First-principles data

Within HSE06 hybrid DFT, Ta6FeRu (space group C2/m) (periodic 2/2 multilayer) is found to have a formation energy per atom of -0.03 eV atom⁻¹.
Within r2SCAN meta-GGA, AgAuAl2 (space group Pm) (3 + 3 superlattice) is found to have a formation energy per atom of -0.21 eV atom⁻¹.